DFT results

When Y$_3$Sc$_2$InN$_6$ (#156) (-1% biaxial strain in the (0001) plane) is calculated with PET-MAD-S 1.6 (machine-learned potential), the strain energy per atom is 3.192 meV atom⁻¹ and the average in-plane normal stress (+ tensile, − compressive) is -3.942 GPa. We ran PET-MAD-S 1.6 (machine-learned potential) on SiGe$_2$C (#115) (+0.5% uniaxial strain along [100]) and found that its strain energy per atom is 0.171 meV atom⁻¹ and its stress along the uniaxial loading direction (positive for tension) is 0.755 GPa. We ran SevenNet-0 (machine-learned potential) on a sheet of Hf4Se3S5 (-1.2% biaxial strain in its plane) and found that its strain energy per atom is 2.698 meV atom⁻¹ and its average in-plane stress (tensile positive) is -0.932 N/m. We ran PET-OMAD-S (machine-learned potential) on YGa$_2$Al$_3$N$_6$ (#156) (+2% biaxial strain in the (11-20) plane) and found that its strain energy per atom is 9.607 meV atom⁻¹ and its average in-plane normal stress (+ tensile, − compressive) is 6.466 GPa. We ran DFT-PBEsol on NaSbF$_6$ (#225) (+1.6% uniaxial strain along [110]) and found that its strain energy per atom is 0.160 meV atom⁻¹ and its stress along the uniaxial loading direction (positive for tension) is 0.208 GPa. When CdHgSeTe (P3m1) (-3% biaxial strain in the (0001) plane) is calculated with DFT-r2SCAN, the strain energy per atom is 13.88 meV atom⁻¹ and the average in-plane normal stress (+ tensile, − compressive) is -2.338 GPa. When Ba$_2$YCu$_3$O$_8$ (#123) (-3% biaxial strain in the (001) plane, other dimensions held) is calculated with SevenNet-l3i5 (machine-learned potential), the strain energy per atom is 26.28 meV atom⁻¹ and the average in-plane normal stress (+ tensile, − compressive) is -11.79 GPa. We ran PET-MAD-S 1.6 (machine-learned potential) on a sheet of InS (+3.2% uniaxial strain in its plane, at right angles to a shortest lattice vector, other dimensions held) and found that its strain energy per atom is 6.152 meV atom⁻¹ and its 2D uniaxial stress σ (positive in tension) is 1.839 N/m. We ran PET-OMAD-S+D3(BJ) (machine-learned potential) on InGaSe2 (R3m) (+4.5% uniaxial strain along [1-100]) and found that its strain energy per atom is 9.827 meV atom⁻¹ and its stress along the uniaxial loading direction (positive for tension) is 2.813 GPa. We ran DFT-PBE on cubic GeTe (-3% biaxial strain in the (001) plane) (remark: doubtful) and found that its strain energy per atom is 24.92 meV atom⁻¹. When trigonal Te (-2.4% biaxial strain in the (0001) plane) is calculated with PBE+D4, the strain energy per atom is 5.451 meV atom⁻¹ and the average in-plane normal stress (+ tensile, − compressive) is -1.182 GPa. We ran MEAM (force field) on FeCoNi$_2$ (#25) (-2% biaxial strain in the (001) plane) and found that its strain energy per atom is 8.575 meV atom⁻¹ and its average in-plane normal stress (+ tensile, − compressive) is -6.276 GPa. When GeSi3 (R3m) (+4.5% biaxial strain in the (0001) plane, other dimensions held) is calculated with GFN1-xTB (tight binding), the strain energy per atom is 45.86 meV atom⁻¹ and the average in-plane normal stress (+ tensile, − compressive) is 6.087 GPa. When Ga$_2$AlP$_2$As (#156) (-2.4% biaxial strain in the (0001) plane) is calculated with PET-OMAD-S (machine-learned potential), the strain energy per atom is 13.17 meV atom⁻¹ and the average in-plane normal stress (+ tensile, − compressive) is -4.314 GPa. When W2MoS6 (P3m1) (-1.5% biaxial strain in the (0001) plane) is calculated with GFN1-xTB (tight binding) (remark: doubtful: it relaxed to a cell whose proportions differ from the given one's by over 8%), the strain energy per atom is 5.492 meV atom⁻¹ and the average in-plane normal stress (+ tensile, − compressive) is -3.530 GPa. When Na$_2$O (#62) (+3% uniaxial strain along [100]) is calculated with DFT (LDA) (remark: doubtful: it includes the strain energy of another functional's geometry), the strain energy per atom is 9.639 meV atom⁻¹.